Calculated properties

| Compound | Space group | System | Functional | Remark | Result |
|---|---|---|---|---|---|
| rutile (TiO2) | - | Al_Ti center | hybrid DFT (HSE06) | sensitive to the host's soft mode; shallow levels aren't counted | highest stable charge 1 e; lowest stable charge -1 e |
| 1T-HfS2 | P-3m1, trigonal | La_Hf center, in the growth that favours it most | r2SCAN+rVV10 with HSE06 band edges | further charges may be stable | formation energy with Fermi level at valence band top (charge +3) 1.95 eV; formation energy with Fermi level at valence band top (charge +2) 2.58 eV; formation energy with Fermi level at valence band top (charge +1) 2.76 eV; formation energy with Fermi level at valence band top (charge -1) 2.74 eV |
| tetragonal MnFe4SiB2(110) surface | I4/mcm, tetragonal | terminated by B over Fe4B2 | DFT (r2SCAN) | - | work function 5.01 eV |
| monoclinic Ni2FeSe4(100) surface | C2/m, monoclinic | terminated by Ni over Se | DFT (r2SCAN) | - | moment within spheres of topmost atoms (Ni) 0.82 μB; moment within spheres of topmost atoms (Fe) 3.38 μB |
| hexagonal NaNd3GeS7(11-20) surface | P63, hexagonal | terminated by Nd over S | DFT (r2SCAN) | - | outer atoms move out from slab middle (Nd) -0.32 Å |
| bixbyite In2O3 | - | nearest-neighbor H_i–C_O pair | DFT (r2SCAN) | the host may rearrange around C_O–H_i(+3) | transition level above valence band (+3/+1) 1.39 eV |
| monoclinic SbSe2(001) surface | C2/m, monoclinic | terminated by Se over Sb, from the bulk band edges | r2SCAN+rVV10 | - | ionization energy 4.94 eV |
| cubic Y2O3 | - | nearest-neighbor N_O–Ge_Y pair | hybrid DFT (HSE06) | some electrons of Ge_Y–N_O(-3) may be the host's own; shallow levels aren't counted | lowest stable charge -3 e |